First-principles data

Ta3Mo2Fe (space group P4/mmm) | HISS | net moment 0.21 μB per atom
gadolinium gold silicide GdAu₂Si₂ (space group #139) | HSE12s | net moment 1.41 μB per atom
Co2NiCu (space group P3m1) | DFT-PBEsol | net moment 0.93 μB per atom
Cs₂Fe₄Sb₃P (space group #38) | WC | net moment 0.36 μB per atom
Ir₂Co intermetallic (space group #12), (100) face, slab thickness = 9.3 Å | BLYP | net moment 0.69 μB per atom
Ta₅Fe intermetallic (space group #123), (110) face, slab thickness = 4.5 Å | hybrid DFT (HSE06) | net moment 0.12 μB per atom
Ti5FeN6 (space group C2/m), (010) surface, 13.4 Å film | DFT (r2SCAN) (remark: not the ground state) | net moment 0.33 μB per atom
iron germanide Fe₂Ge (space group #139), (100) face, slab thickness = 7.6 Å | HISS | net moment 1.99 μB per atom